First-principles data

DFT-r2SCAN run on CoRuIr (space group Cmcm) finished: absolute value of the nuclear quadrupole coupling constant of ruthenium = 15.9 MHz, highest-frequency Ru NQR line = 4.40 MHz